MACE-MPA-0 (machine-learned potential) gives Sn3Si7 (space group I-4m2, tetragonal) an atomic volume of 24.2 Å3/atom.